Relaxed structures from a DFT study of these cases:
- the reaction Al* + DME(g) → Al(DME)* (DME = 1,2-dimethoxyethane) at a top Al atom (originally bonded to 3 F and 3 O) on fluorinated α-Al2O3(0001), with 10.2 F per nm²
- the reaction Al(DME)* + 3 F* → Al vacancy + AlF3(DME)(g) (DME = 1,2-dimethoxyethane) at a top Al atom (originally bonded to 3 F and 3 O) on fluorinated α-Al2O3(0001), with 10.2 F per nm²
- the reaction Al* + 3 F* → Al vacancy + AlF3(g) at a top Al atom (originally bonded to 3 F and 3 O) on fluorinated α-Al2O3(0001), with 10.2 F per nm²
- the reaction Al* + 3 F* + DME(g) → Al vacancy + AlF3(DME)(g) (DME = 1,2-dimethoxyethane) at a top Al atom (originally bonded to 3 F and 3 O) on fluorinated α-Al2O3(0001), with 10.2 F per nm²
- a top Al atom (originally bonded to 3 F and 3 O) carrying 1 DME (DME = 1,2-dimethoxyethane) on fluorinated α-Al2O3(0001), with 10.2 F per nm²

They can include metastable forms and reference structures, such as a clean host or a free molecule. Learned potentials proposed many of the starting structures, and made any amorphous part.

A slab (Al56C4F28H10O72), relaxed in r2SCAN+rVV10 with the first 42 atoms held:
170
Lattice="12.5758 0 0 -6.2879 10.891 0 0 0 30" pbc="T T F"
F 8.126 1.446 6.001
F 3.639 3.002 6.001
F -0.848 4.56 6
F 7.23 6.113 6.001
F 2.74 7.672 6
F -1.755 9.225 6
F 6.331 10.783 6
Al 0.031 0.167 7.603
Al 8.114 1.724 7.604
Al 3.624 3.28 7.603
Al -0.867 4.836 7.604
Al 7.217 6.391 7.604
Al 2.726 7.947 7.604
Al -1.766 9.503 7.603
F 8.436 0.029 8.319
F 3.944 1.584 8.319
F -0.547 3.14 8.318
F 7.538 4.697 8.318
F 3.046 6.253 8.318
F -1.445 7.808 8.318
F 6.639 9.364 8.318
O 11.106 0.622 8.385
O 1.325 1.072 8.357
O 6.614 2.178 8.385
O 9.409 2.628 8.357
O 2.123 3.734 8.385
O 4.918 4.184 8.357
O -2.368 5.29 8.385
O 0.427 5.74 8.357
O 5.716 6.846 8.385
O -4.065 7.295 8.357
O 1.225 8.402 8.385
O 4.02 8.852 8.357
O -3.267 9.957 8.384
O -0.472 10.407 8.357
Al 5.508 1.033 9.221
Al 1.017 2.589 9.221
Al 9.102 4.145 9.221
Al 4.61 5.701 9.221
Al 0.118 7.257 9.221
Al -4.372 8.813 9.221
Al 3.712 10.369 9.221
Al 2.666 0.471 9.542
Al 10.744 2.024 9.544
Al 6.254 3.579 9.544
Al 1.765 5.137 9.54
Al -2.727 6.693 9.542
Al 5.358 8.25 9.54
Al 0.865 9.807 9.543
O 4.288 0.108 10.468
O 6.815 0.523 10.487
O 9.608 0.899 10.471
O -0.203 1.665 10.47
O 2.32 2.083 10.487
O 5.117 2.456 10.464
O 7.882 3.223 10.469
O 10.406 3.636 10.488
O 0.627 4.011 10.466
O 3.388 4.781 10.463
O 5.916 5.197 10.484
O 8.712 5.568 10.469
O -1.102 6.332 10.467
O 1.423 6.748 10.488
O 4.22 7.126 10.466
O 6.986 7.89 10.468
O -3.068 8.307 10.491
O -0.27 8.676 10.465
O 2.494 9.445 10.469
O 5.018 9.861 10.488
O -4.759 10.236 10.466
Al 0.018 0.01 11.289
Al 8.093 1.566 11.309
Al 3.609 3.124 11.299
Al -0.885 4.675 11.288
Al 7.201 6.231 11.291
Al 2.708 7.791 11.292
Al -1.777 9.346 11.301
Al 5.374 1.028 11.831
Al 0.891 2.583 11.821
Al 8.956 4.137 11.826
Al 4.478 5.699 11.811
Al -0.014 7.256 11.817
Al -4.494 8.813 11.818
Al 3.573 10.368 11.821
O 11.151 0.513 12.63
O 3.862 1.703 12.639
O 6.665 2.065 12.619
O 2.171 3.626 12.63
O 4.689 4.059 12.633
O -2.33 5.181 12.633
O 0.199 5.596 12.646
O 5.76 6.742 12.625
O -1.526 7.919 12.645
O 1.277 8.294 12.624
O 6.569 9.476 12.646
O -3.218 9.852 12.64
O -0.696 10.257 12.642
O 8.355 0.134 12.666
O 1.105 0.927 12.656
O 9.186 2.483 12.654
O -0.626 3.249 12.654
O 7.445 4.805 12.658
O 2.973 6.366 12.651
O 8.29 7.152 12.654
O 3.8 8.709 12.654
Al 2.767 0.579 13.594
Al 10.8 2.125 13.566
Al 6.283 3.659 13.601
Al 1.833 5.233 13.561
Al -2.653 6.804 13.567
Al 5.433 8.354 13.555
Al 0.919 9.903 13.592
Al 12.471 0.013 13.876
Al 7.914 1.541 13.915
Al 3.505 3.107 13.904
Al -1.02 4.678 13.879
Al 7.067 6.22 13.878
Al 2.573 7.782 13.883
Al -1.905 9.363 13.907
O 6.832 0.39 14.746
O 2.351 1.982 14.725
F 5.066 2.657 14.739
O 7.665 3.09 14.739
O 10.462 3.532 14.742
O 5.958 5.107 14.743
O 1.47 6.636 14.722
O -3.016 8.199 14.737
O 5.081 9.752 14.72
F 9.518 1.007 14.834
O -0.439 1.516 14.767
F 0.538 4.134 14.809
O 3.151 4.631 14.759
F 8.626 5.678 14.839
O -1.329 6.187 14.762
F 4.128 7.233 14.845
O 6.756 7.736 14.754
F -0.329 8.743 14.765
O 2.277 9.287 14.773
F -4.847 10.338 14.826
O -2.197 10.879 14.774
Al 0.852 2.451 15.474
Al 8.951 3.982 15.483
Al 4.441 5.545 15.483
Al -0.026 7.087 15.512
Al -4.526 8.64 15.488
Al 3.58 10.203 15.479
Al 5.424 0.575 15.89
H 2.623 0.17 16.818
H 5.907 3.601 16.754
F -0.752 10.151 16.935
O 6.63 1.723 17.024
O 4.116 1.541 17.072
F 0.851 2.715 17.094
F 8.864 4.114 17.12
F 4.452 5.628 17.124
F 0.019 7.187 17.14
F -4.575 8.874 17.11
F 3.631 10.405 17.106
H 7.782 0.106 17.546
C 3.084 0.695 17.642
C 5.984 2.888 17.568
C 7.444 1.027 18.003
H 2.356 1.327 18.144
C 4.642 2.436 18.077
H 3.951 3.27 18.216
H 8.286 1.671 18.252
H 6.6 3.33 18.35
H -2.744 10.865 18.318
H 6.85 0.787 18.885
H 4.738 1.876 19.012

A slab (Al56C4F28H10O72), relaxed in r2SCAN+rVV10 with the first 42 atoms held:
170
Lattice="12.5758 0 0 -6.2879 10.891 0 0 0 30" pbc="T T F"
F 8.126 1.446 6.001
F 3.639 3.002 6.001
F -0.848 4.56 6
F 7.23 6.113 6.001
F 2.74 7.672 6
F -1.755 9.225 6
F 6.331 10.783 6
Al 0.031 0.167 7.603
Al 8.114 1.724 7.604
Al 3.624 3.28 7.603
Al -0.867 4.836 7.604
Al 7.217 6.391 7.604
Al 2.726 7.947 7.604
Al -1.766 9.503 7.603
F 8.436 0.029 8.319
F 3.944 1.584 8.319
F -0.547 3.14 8.318
F 7.538 4.697 8.318
F 3.046 6.253 8.318
F -1.445 7.808 8.318
F 6.639 9.364 8.318
O 11.106 0.622 8.385
O 1.325 1.072 8.357
O 6.614 2.178 8.385
O 9.409 2.628 8.357
O 2.123 3.734 8.385
O 4.918 4.184 8.357
O -2.368 5.29 8.385
O 0.427 5.74 8.357
O 5.716 6.846 8.385
O -4.065 7.295 8.357
O 1.225 8.402 8.385
O 4.02 8.852 8.357
O -3.267 9.957 8.384
O -0.472 10.407 8.357
Al 5.508 1.033 9.221
Al 1.017 2.589 9.221
Al 9.102 4.145 9.221
Al 4.61 5.701 9.221
Al 0.118 7.257 9.221
Al -4.372 8.813 9.221
Al 3.712 10.369 9.221
Al 2.665 0.471 9.542
Al 10.744 2.024 9.546
Al 6.255 3.58 9.544
Al 1.766 5.137 9.541
Al -2.727 6.693 9.542
Al 5.358 8.25 9.541
Al 0.865 9.807 9.545
O 4.289 0.109 10.464
O 6.816 0.525 10.489
O 9.605 0.898 10.474
O -0.203 1.665 10.467
O 2.321 2.083 10.487
O 5.119 2.456 10.465
O 7.883 3.223 10.468
O 10.407 3.636 10.486
O 0.629 4.012 10.465
O 3.39 4.782 10.462
O 5.917 5.197 10.482
O 8.713 5.567 10.468
O -1.1 6.331 10.468
O 1.423 6.75 10.49
O 4.219 7.127 10.467
O 6.985 7.889 10.467
O -3.067 8.304 10.487
O -0.271 8.676 10.465
O 2.491 9.446 10.472
O 5.016 9.86 10.488
O -4.762 10.234 10.463
Al 0.017 0.01 11.289
Al 8.092 1.57 11.315
Al 3.611 3.125 11.302
Al -0.881 4.673 11.287
Al 7.201 6.23 11.289
Al 2.708 7.79 11.294
Al -1.781 9.347 11.294
Al 5.376 1.03 11.829
Al 0.898 2.581 11.822
Al 8.962 4.136 11.824
Al 4.477 5.699 11.812
Al -0.012 7.256 11.819
Al -4.501 8.81 11.815
Al 3.567 10.371 11.823
O 11.149 0.511 12.631
O 1.104 0.92 12.647
O 3.866 1.7 12.638
O 6.671 2.067 12.622
O -0.619 3.249 12.645
O 2.178 3.629 12.626
O 4.693 4.059 12.632
O -2.322 5.179 12.629
O 5.76 6.741 12.622
O 8.289 7.152 12.649
O -1.525 7.914 12.649
O 1.271 8.297 12.636
O 6.564 9.473 12.648
O -3.222 9.845 12.628
O -0.697 10.256 12.637
O 8.349 0.136 12.68
O 9.187 2.484 12.654
O 7.45 4.804 12.655
O 0.207 5.598 12.652
O 2.969 6.369 12.651
O 3.795 8.714 12.658
Al 2.763 0.574 13.594
Al 10.809 2.125 13.562
Al 6.294 3.666 13.597
Al 1.843 5.228 13.568
Al -2.659 6.794 13.567
Al 5.426 8.35 13.561
Al 0.903 9.916 13.602
Al 12.473 0.012 13.876
Al 7.913 1.546 13.93
Al 3.505 3.104 13.909
Al -1.004 4.669 13.876
Al 7.066 6.223 13.874
Al 2.574 7.789 13.885
Al -1.911 9.354 13.889
O 2.347 1.981 14.702
F 5.101 2.642 14.709
O 10.474 3.527 14.727
O 5.967 5.105 14.743
O 1.479 6.637 14.738
O 6.754 7.738 14.748
O -3.014 8.194 14.741
O 5.079 9.754 14.73
O 6.796 0.413 14.77
F 9.517 1.012 14.833
O -0.432 1.515 14.762
O 7.678 3.095 14.76
F 0.551 4.125 14.809
O 3.167 4.633 14.761
F 8.637 5.686 14.809
O -1.328 6.175 14.765
F 4.134 7.237 14.822
F -0.33 8.754 14.771
O 2.27 9.298 14.783
F -4.85 10.338 14.829
O -2.207 10.85 14.756
Al 0.87 2.426 15.503
Al 8.978 3.997 15.478
Al 4.455 5.542 15.501
Al -0.03 7.085 15.484
Al -4.532 8.645 15.48
Al 3.582 10.22 15.477
Al 5.317 0.779 15.828
F 4.198 1.598 16.805
H 6.274 3.61 16.908
H 1.265 9.963 16.919
O -0.748 10.192 17.049
F 0.808 2.679 17.117
F 9.015 4.253 17.098
F 4.474 5.764 17.123
F -0.042 7.348 17.106
F -4.582 8.83 17.108
F 3.543 10.444 17.106
O 6.729 1.634 17.185
H -2.76 10.076 17.439
C 6.411 2.932 17.743
C 0.549 10.214 17.692
C -1.833 9.886 17.964
C 7.055 0.707 18.239
H -1.744 8.837 18.239
H 5.489 2.866 18.319
H 7.25 3.269 18.347
H 8.095 0.846 18.544
H 0.58 9.448 18.466
H -1.78 10.538 18.835
H 6.395 0.905 19.089

A slab (Al56C4F28H10O72), relaxed in r2SCAN+rVV10 with the first 42 atoms held:
170
Lattice="12.5758 0 0 -6.2879 10.891 0 0 0 30" pbc="T T F"
F 8.126 1.446 6.001
F 3.639 3.002 6.001
F -0.848 4.56 6
F 7.23 6.113 6.001
F 2.74 7.672 6
F -1.755 9.225 6
F 6.331 10.783 6
Al 0.031 0.167 7.603
Al 8.114 1.724 7.604
Al 3.624 3.28 7.603
Al -0.867 4.836 7.604
Al 7.217 6.391 7.604
Al 2.726 7.947 7.604
Al -1.766 9.503 7.603
F 8.436 0.029 8.319
F 3.944 1.584 8.319
F -0.547 3.14 8.318
F 7.538 4.697 8.318
F 3.046 6.253 8.318
F -1.445 7.808 8.318
F 6.639 9.364 8.318
O 11.106 0.622 8.385
O 1.325 1.072 8.357
O 6.614 2.178 8.385
O 9.409 2.628 8.357
O 2.123 3.734 8.385
O 4.918 4.184 8.357
O -2.368 5.29 8.385
O 0.427 5.74 8.357
O 5.716 6.846 8.385
O -4.065 7.295 8.357
O 1.225 8.402 8.385
O 4.02 8.852 8.357
O -3.267 9.957 8.384
O -0.472 10.407 8.357
Al 5.508 1.033 9.221
Al 1.017 2.589 9.221
Al 9.102 4.145 9.221
Al 4.61 5.701 9.221
Al 0.118 7.257 9.221
Al -4.372 8.813 9.221
Al 3.712 10.369 9.221
Al 2.666 0.471 9.542
Al 10.744 2.025 9.543
Al 6.255 3.58 9.544
Al 1.764 5.137 9.541
Al -2.727 6.693 9.543
Al 5.358 8.249 9.54
Al 0.865 9.807 9.543
O 4.288 0.108 10.468
O 6.815 0.524 10.487
O 9.608 0.897 10.468
O -0.202 1.665 10.469
O 2.319 2.084 10.487
O 5.118 2.455 10.464
O 7.881 3.223 10.468
O 10.406 3.636 10.486
O 0.626 4.012 10.468
O 3.387 4.78 10.464
O 5.914 5.196 10.483
O 8.712 5.569 10.468
O -1.102 6.332 10.47
O 1.422 6.748 10.49
O 4.219 7.125 10.466
O 6.986 7.891 10.467
O -3.067 8.309 10.493
O -0.269 8.676 10.467
O 2.493 9.443 10.469
O 5.018 9.86 10.487
O -4.758 10.236 10.468
Al 0.018 0.011 11.288
Al 8.095 1.566 11.308
Al 3.61 3.122 11.294
Al -0.887 4.674 11.291
Al 7.2 6.232 11.291
Al 2.708 7.789 11.293
Al -1.775 9.347 11.299
Al 5.374 1.029 11.831
Al 0.889 2.582 11.822
Al 8.955 4.137 11.827
Al 4.478 5.697 11.813
Al -0.016 7.255 11.82
Al -4.494 8.816 11.819
Al 3.574 10.368 11.817
O 11.152 0.512 12.624
O 3.858 1.698 12.639
O 6.663 2.065 12.622
O 9.187 2.481 12.644
O 2.167 3.628 12.631
O 4.688 4.054 12.634
O -2.327 5.181 12.63
O 5.761 6.743 12.622
O 1.275 8.291 12.633
O 6.568 9.475 12.648
O -0.694 10.256 12.637
O 8.359 0.133 12.659
O 1.107 0.928 12.658
O -0.627 3.249 12.654
O 7.443 4.807 12.651
O 0.201 5.597 12.656
O 2.969 6.365 12.653
O 8.29 7.159 12.654
O -1.527 7.918 12.654
O 3.798 8.71 12.652
O -3.217 9.856 12.651
Al 2.771 0.579 13.613
Al 10.795 2.125 13.566
Al 6.291 3.659 13.611
Al 1.834 5.233 13.566
Al -2.663 6.801 13.574
Al 5.427 8.35 13.557
Al 0.926 9.909 13.586
Al 12.469 0.013 13.869
Al 7.92 1.546 13.917
Al 3.495 3.115 13.888
Al -1.026 4.668 13.883
Al 7.067 6.218 13.876
Al 2.58 7.781 13.887
Al -1.896 9.371 13.901
O 6.842 0.384 14.735
O 2.358 1.989 14.734
F 5.032 2.632 14.737
O 7.678 3.096 14.73
O 10.452 3.528 14.739
O 5.962 5.103 14.739
O 1.475 6.635 14.739
O 5.083 9.753 14.722
F 9.526 1.007 14.818
O -0.443 1.512 14.758
F 0.535 4.122 14.825
O 3.157 4.635 14.761
F 8.633 5.691 14.806
O -1.335 6.179 14.765
F 4.138 7.231 14.825
O 6.753 7.737 14.752
O -3.012 8.212 14.751
F -0.333 8.748 14.776
O 2.281 9.286 14.779
F -4.839 10.353 14.823
O -2.164 10.877 14.794
Al 0.847 2.427 15.484
Al 8.945 3.988 15.506
Al 4.459 5.535 15.5
Al -0.034 7.084 15.485
Al -4.541 8.656 15.472
Al 3.583 10.213 15.477
Al 5.43 0.774 15.838
F 6.273 1.87 16.819
H 3.554 3.134 16.914
H -2.418 9.328 17.038
F 0.806 2.627 17.111
F 8.951 4.287 17.113
F 4.415 5.72 17.127
F -0.076 7.311 17.112
F -4.571 8.905 17.098
O -0.575 10.185 17.055
F 3.607 10.442 17.102
O 3.854 1.134 17.23
H 1.397 10.672 17.332
C 3.716 2.473 17.758
C -1.777 9.815 17.763
C 0.595 10.241 17.914
H 0.829 9.222 18.214
C 3.884 0.179 18.306
H 4.627 2.758 18.281
H 2.84 2.509 18.402
H -1.531 9.098 18.546
H -3.422 10.878 18.654
H 0.397 10.884 18.77
H 4.479 0.597 19.125

A slab (Al56C4F28H10O72), relaxed in r2SCAN+rVV10 with the first 42 atoms held:
170
Lattice="12.5758 0 0 -6.2879 10.891 0 0 0 30" pbc="T T F"
F 8.126 1.446 6.001
F 3.639 3.002 6.001
F -0.848 4.56 6
F 7.23 6.113 6.001
F 2.74 7.672 6
F -1.755 9.225 6
F 6.331 10.783 6
Al 0.031 0.167 7.603
Al 8.114 1.724 7.604
Al 3.624 3.28 7.603
Al -0.867 4.836 7.604
Al 7.217 6.391 7.604
Al 2.726 7.947 7.604
Al -1.766 9.503 7.603
F 8.436 0.029 8.319
F 3.944 1.584 8.319
F -0.547 3.14 8.318
F 7.538 4.697 8.318
F 3.046 6.253 8.318
F -1.445 7.808 8.318
F 6.639 9.364 8.318
O 11.106 0.622 8.385
O 1.325 1.072 8.357
O 6.614 2.178 8.385
O 9.409 2.628 8.357
O 2.123 3.734 8.385
O 4.918 4.184 8.357
O -2.368 5.29 8.385
O 0.427 5.74 8.357
O 5.716 6.846 8.385
O -4.065 7.295 8.357
O 1.225 8.402 8.385
O 4.02 8.852 8.357
O -3.267 9.957 8.384
O -0.472 10.407 8.357
Al 5.508 1.033 9.221
Al 1.017 2.589 9.221
Al 9.102 4.145 9.221
Al 4.61 5.701 9.221
Al 0.118 7.257 9.221
Al -4.372 8.813 9.221
Al 3.712 10.369 9.221
Al 2.665 0.471 9.542
Al 10.744 2.024 9.546
Al 6.255 3.579 9.543
Al 1.764 5.137 9.541
Al -2.727 6.693 9.542
Al 5.358 8.25 9.54
Al 0.865 9.807 9.544
O 4.289 0.109 10.466
O 6.815 0.524 10.489
O 9.607 0.899 10.474
O -0.203 1.665 10.47
O 2.32 2.083 10.487
O 5.12 2.456 10.463
O 7.882 3.222 10.47
O 10.406 3.635 10.488
O 0.626 4.011 10.467
O 3.389 4.781 10.462
O 5.916 5.196 10.482
O 8.713 5.566 10.468
O -1.101 6.331 10.468
O 1.423 6.749 10.49
O 4.219 7.127 10.466
O 6.985 7.889 10.466
O -3.067 8.306 10.487
O -0.27 8.677 10.464
O 2.492 9.447 10.47
O 5.017 9.861 10.488
O -4.76 10.235 10.464
Al 0.018 0.009 11.29
Al 8.092 1.568 11.312
Al 3.611 3.123 11.294
Al -0.885 4.674 11.291
Al 7.201 6.23 11.288
Al 2.707 7.793 11.293
Al -1.778 9.347 11.297
Al 5.377 1.028 11.832
Al 0.892 2.583 11.823
Al 8.956 4.135 11.826
Al 4.477 5.699 11.81
Al -0.012 7.256 11.819
Al -4.496 8.811 11.815
Al 3.569 10.371 11.824
O 11.151 0.513 12.633
O 3.865 1.702 12.633
O 6.664 2.068 12.625
O 2.172 3.632 12.627
O 4.69 4.059 12.633
O -2.326 5.176 12.631
O 5.759 6.742 12.62
O 8.289 7.15 12.646
O -1.527 7.916 12.643
O 1.274 8.297 12.628
O 6.569 9.476 12.645
O -3.219 9.849 12.631
O -0.695 10.257 12.643
O 8.349 0.135 12.674
O 1.106 0.925 12.656
O 9.185 2.483 12.656
O -0.623 3.247 12.659
O 7.446 4.8 12.659
O 0.203 5.594 12.651
O 2.972 6.369 12.651
O 3.798 8.712 12.653
Al 2.771 0.577 13.591
Al 10.8 2.123 13.571
Al 6.285 3.658 13.616
Al 1.837 5.238 13.563
Al -2.655 6.796 13.566
Al 5.431 8.353 13.552
Al 0.91 9.912 13.611
Al 12.474 0.011 13.879
Al 7.912 1.545 13.919
Al 3.507 3.115 13.889
Al -1.014 4.672 13.884
Al 7.068 6.222 13.869
Al 2.568 7.788 13.883
Al -1.908 9.35 13.895
O 2.36 1.989 14.705
F 5.051 2.656 14.745
O 10.462 3.53 14.744
O 5.967 5.109 14.743
O 1.471 6.638 14.728
O 6.754 7.737 14.744
O -3.019 8.194 14.731
O 5.083 9.749 14.72
O 6.819 0.413 14.769
F 9.524 1.002 14.829
O -0.435 1.514 14.771
O 7.672 3.087 14.758
F 0.538 4.121 14.835
O 3.161 4.639 14.759
F 8.632 5.687 14.816
O -1.328 6.183 14.759
F 4.132 7.244 14.831
F -0.329 8.743 14.764
O 2.275 9.293 14.778
F -4.849 10.34 14.839
O -2.206 10.855 14.763
Al 0.87 2.429 15.481
Al 8.954 4.002 15.481
Al 4.456 5.562 15.478
Al -0.03 7.085 15.514
Al -4.529 8.639 15.481
Al 3.586 10.197 15.484
Al 5.372 0.567 15.9
H 3.99 3.336 16.774
H 8.061 0.783 16.909
F -0.678 10.155 16.936
O 3.886 1.328 17.04
O 6.331 1.851 17.091
F 0.945 2.608 17.113
F 8.897 4.217 17.109
F 4.464 5.7 17.116
F -0.016 7.166 17.143
F -4.578 8.808 17.111
F 3.635 10.426 17.107
C 4.156 2.629 17.578
H -3.078 10.348 17.55
C 7.562 1.36 17.672
C 3.289 0.432 18.012
H 8.169 2.209 17.982
C 5.584 2.62 18.059
H 6.006 3.624 18.128
H 2.306 0.827 18.266
H 3.452 2.863 18.375
H 7.329 0.7 18.508
H 3.929 0.356 18.893
H 5.674 2.117 19.026

A slab (Al56C4F28H10O72), relaxed in r2SCAN+rVV10 with the first 42 atoms held:
170
Lattice="12.5758 0 0 -6.2879 10.891 0 0 0 30" pbc="T T F"
F 8.126 1.446 6.001
F 3.639 3.002 6.001
F -0.848 4.56 6
F 7.23 6.113 6.001
F 2.74 7.672 6
F -1.755 9.225 6
F 6.331 10.783 6
Al 0.031 0.167 7.603
Al 8.114 1.724 7.604
Al 3.624 3.28 7.603
Al -0.867 4.836 7.604
Al 7.217 6.391 7.604
Al 2.726 7.947 7.604
Al -1.766 9.503 7.603
F 8.436 0.029 8.319
F 3.944 1.584 8.319
F -0.547 3.14 8.318
F 7.538 4.697 8.318
F 3.046 6.253 8.318
F -1.445 7.808 8.318
F 6.639 9.364 8.318
O 11.106 0.622 8.385
O 1.325 1.072 8.357
O 6.614 2.178 8.385
O 9.409 2.628 8.357
O 2.123 3.734 8.385
O 4.918 4.184 8.357
O -2.368 5.29 8.385
O 0.427 5.74 8.357
O 5.716 6.846 8.385
O -4.065 7.295 8.357
O 1.225 8.402 8.385
O 4.02 8.852 8.357
O -3.267 9.957 8.384
O -0.472 10.407 8.357
Al 5.508 1.033 9.221
Al 1.017 2.589 9.221
Al 9.102 4.145 9.221
Al 4.61 5.701 9.221
Al 0.118 7.257 9.221
Al -4.372 8.813 9.221
Al 3.712 10.369 9.221
Al 2.662 0.478 9.548
Al 10.749 2.025 9.542
Al 6.251 3.579 9.547
Al 1.767 5.132 9.547
Al -2.729 6.691 9.537
Al 5.358 8.251 9.537
Al 0.872 9.811 9.535
O 4.294 0.108 10.466
O 6.811 0.526 10.484
O 9.614 0.903 10.461
O -0.202 1.674 10.473
O 2.322 2.088 10.497
O 5.123 2.456 10.475
O 7.876 3.229 10.463
O 10.405 3.641 10.476
O 0.628 4.013 10.484
O 3.38 4.776 10.473
O 5.913 5.199 10.481
O 8.71 5.574 10.473
O -1.101 6.325 10.475
O 1.421 6.745 10.489
O 4.221 7.122 10.462
O 6.987 7.892 10.467
O -3.064 8.303 10.483
O -0.266 8.678 10.462
O 2.497 9.44 10.455
O 5.025 9.856 10.486
O -4.76 10.239 10.476
Al 0.009 0.019 11.32
Al 8.097 1.57 11.304
Al 3.61 3.12 11.334
Al -0.895 4.656 11.284
Al 7.189 6.233 11.294
Al 2.717 7.788 11.284
Al -1.776 9.35 11.263
Al 5.395 1.051 11.839
Al 8.934 4.155 11.818
Al 4.482 5.693 11.819
Al -0.002 7.236 11.803
Al -4.502 8.815 11.805
Al 3.595 10.371 11.804
Al 0.863 2.597 11.86
O 8.358 0.14 12.586
O 11.192 0.491 12.603
O 3.874 1.677 12.641
O 9.189 2.534 12.622
O 4.68 4.063 12.634
O -2.337 5.176 12.644
O 5.761 6.762 12.623
O -1.51 7.913 12.633
O 1.276 8.279 12.608
O 3.797 8.71 12.635
O -3.197 9.844 12.616
O 1.095 0.945 12.666
O 6.688 2.056 12.656
O -0.665 3.242 12.694
O 2.156 3.594 12.703
O 7.432 4.816 12.659
O 0.214 5.583 12.662
O 2.974 6.364 12.654
O 8.292 7.167 12.652
O 6.601 9.481 12.677
O -0.676 10.268 12.67
Al 2.707 0.559 13.51
Al 0.981 9.902 13.493
Al 10.712 2.014 13.595
Al 1.872 5.224 13.583
Al -2.671 6.798 13.554
Al 5.419 8.381 13.56
Al 6.266 3.656 13.652
Al -1.002 4.707 13.848
Al -1.849 9.323 13.84
Al 8.037 1.6 13.921
Al 7.06 6.237 13.875
Al 2.593 7.796 13.885
Al 12.512 0.03 13.965
Al 3.509 3.065 13.988
F 6.934 0.383 14.656
O 9.538 1.104 14.731
F 5.091 2.739 14.736
O -1.336 6.227 14.737
O 1.482 6.648 14.729
O -2.988 8.23 14.712
O 2.246 9.318 14.72
O 5.039 9.766 14.712
F -2.223 10.774 14.703
O -0.487 1.538 14.816
O 2.525 1.831 14.789
O 7.68 3.124 14.772
O 3.151 4.633 14.797
O 5.971 5.145 14.756
F 8.66 5.704 14.782
F 4.135 7.245 14.815
O 6.762 7.764 14.765
F -0.347 8.813 14.821
O -2.03 3.576 14.893
F 0.355 4.198 15.014
O -4.832 10.473 15.017
Al -4.513 8.748 15.35
Al 3.506 10.382 15.382
Al 8.933 4.017 15.55
Al 4.456 5.549 15.505
Al -0.02 7.116 15.461
Al -0.55 2.857 15.949
Al 1.87 0.991 16.201
H 5.912 9.428 16.602
F 1.023 2.464 16.744
H -2.518 7.451 16.902
F 3.544 10.377 17.044
F 8.794 4.5 17.114
F 4.496 5.866 17.119
F -0.121 7.283 17.094
O -4.295 8.463 17.156
F 3.052 0.555 17.285
F -1.362 3.017 17.384
O 0.474 0.14 17.553
C 6.246 9.688 17.608
C -3.159 7.735 17.725
C 7.231 8.694 18.139
H -3.54 6.846 18.224
H 5.348 9.684 18.225
H 6.732 7.738 18.322
H -2.637 8.407 18.402
C 0.351 0.781 18.849
H 0.963 1.674 18.842
H 11.88 1.04 19.004
H -4.846 9.036 19.047
H 0.709 0.106 19.626
